DFT results

Zr₂Ni₂Si (Immm) by PET-OMat-S (machine-learned potential) -> average volume per atom 16 Å³/atom
BaSrAg4Ge2Si2 (Amm2), +3% biaxial strain in the (001) plane by PBEsol -> density of states within about 0.2 eV of the Fermi energy 0.348 states/eV per atom, avg. in-plane stress (+ = tension) 2.953 GPa
MgInNO (Pmc2₁) by r2SCAN -> effective mass of electrons 0.18 m_0
W₅Cu (Cmmm) by r2SCAN -> average volume per atom 15 Å³/atom
ordered Mg₀.₂₅Cd₀.₇₅Te (C2/m) by PET-OMat-S (machine-learned potential) (remark: doubtful: the cells may differ in a second way, such as a distortion that only some of them made, so their differences needn't come from the stated change) -> lowest ω_opt(Γ) (< 0 if imaginary) 21.46 cm^-1
anatase TiO₂ (I4₁/amd) by optB88-vdW -> calculated band gap 2.0 eV [expt.: band gap = 3.3 eV (anatase)]
Sc₄TiVPd₆ (C2/m) by optB86b-vdW (remark: doubtful: it includes the strain energy of another functional's geometry) -> mixing enthalpy with respect to Cmmm Sc₂TiPd₃ and Cmmm Sc₂VPd₃ -7.960 meV/atom
Cu₂CaSiS₃Se (Cm) by QSGW -> calculated band gap 3.2 eV